InP (110) [F4̄3m]/SiO₂ (100) [P4₁2₁2] was studied in r²SCAN+rVV10, where its shortest interfacial contact distance equals 1.66 Å. Within r²SCAN+rVV10, Pd₄Se (100) [P4̄2₁c]/OsAl₂ (110) [I4/mmm] is found to have a shortest interfacial contact distance of 2.32 Å and an interfacial dipole shift of 0.118 eV. P6322 Ni3N(0001) on R-3m NaHoS2(0001) was studied in r²SCAN+rVV10 with HSE06 band edges (remark: this method failed a lab check: a barrier's change between two metals on one substrate; 4f levels left out), where its barrier height ΦBn equals 2.79 eV and its barrier height ΦBp equals 0.325 eV. Within r²SCAN+rVV10, MgO (100) [Fm3̄m]/BaCu₂Se₂ (100) [Pnma] is found to have a W_sep of 0.732 J m-2, a shortest interfacial contact distance of 1.87 Å and an interfacial dipole shift of -1.22 eV. Pd (110) [Fm3̄m]/Ag₃AsS₄ (010) [Pmn2₁] was studied in r²SCAN+rVV10, where its shortest interfacial contact distance equals 2.28 Å and its interfacial dipole shift equals -0.446 eV. amorphous Hf0.5Ti0.5O1.71N0.19 on 4H-SiC was studied in dielectric-dependent PBE0 (remark: a learned potential made the glass), where its computed band-gap energy of the gate insulator equals 4.31 eV. ZnO/Mg0.3125Cd0.125Zn0.5625O on ZnO(10−10) was studied in HSE06 + spin-orbit coupling, where its conduction band step from ZnO to Mg₀.₃₁₂₅Cd₀.₁₂₅Zn₀.₅₆₂₅O equals 0.0891 eV, its computed Eg(ZnO) equals 2.47 eV and its computed Eg(Mg₀.₃₁₂₅Cd₀.₁₂₅Zn₀.₅₆₂₅O) equals 2.75 eV. Within r²SCAN+rVV10, anti-rutile Ti₂N is found to have an interfacial adhesion work W_adh with α-alumina (0001) (DFT, r²SCAN+rVV10) of 3.17 J m-2, an interfacial energy with sapphire(0001) (r2SCAN+rVV10) of 2.06 J m-2 and a r2SCAN+rVV10 adhesion-to-cohesion ratio on (0001) sapphire of 0.51. Within r²SCAN+rVV10, Fm-3m LaTe(100) on Fm-3m PmPo(100) is found to have a W_sep of 0.979 J m-2, a shortest interfacial contact distance of 3.12 Å and a Φ(LaTe) − Φ(PmPo) of -0.482 eV. YSi₂ (101̄1) [P6/mmm] on 4H SiC (112̄0) was studied in r²SCAN+rVV10 with HSE06 band edges (remark: this method failed a lab check: a barrier's change between two metals on one substrate), where its barrier height ΦBn equals 1.50 eV and its barrier height ΦBp equals 1.65 eV. Within r²SCAN+rVV10, I41/amd Sn(110) on Cmcm Y3Ge4(001), fit 2 is found to have a W_sep of 1.52 J m-2, a shortest interfacial contact distance of 2.64 Å and a Φ(Sn) − Φ(Y₃Ge₄) of 1.52 eV. NbAu₂ (101̄0) [P6/mmm] on SiO₂ (101̄0) [P3₂21] was studied in r²SCAN+rVV10 with HSE06 band edges (remark: this method failed a lab check: a barrier's change between two metals on one substrate), where its barrier height ΦBn equals 3.60 eV and its barrier height ΦBp equals 4.26 eV. Within DFT-r2SCAN, W3Ti on amorphous HfO2 (remark: a learned potential made the glass; this method failed a lab check: effective work function on HfO₂) is found to have an effective work function of 3.80 eV. Within r²SCAN+rVV10, monolayer phosphorene on Ag(111) is found to have an unrelaxed W_sep of 0.863 J m-2, an interfacial spacing of 2.69 Å, a work function Φ of the contact of 4.65 eV and a vacuum level change (sheet-covered minus bare surface) of -0.0501 eV. Within r²SCAN+rVV10, ZrAl₃ (101) [I4/mmm]/Ru (101̄0) [P6₃/mmc], fit 4 is found to have a W_sep of 4.53 J m-2, a shortest interfacial contact distance of 2.30 Å and a Φ(ZrAl₃) − Φ(Ru) of -0.525 eV. B₆P (0001) [R3̄m]/WSe₂ (0001) [P6₃/mmc] was studied in r²SCAN+rVV10, where its W_sep equals 0.558 J m-2, its shortest interfacial contact distance equals 2.27 Å and its interfacial dipole shift equals 0.308 eV.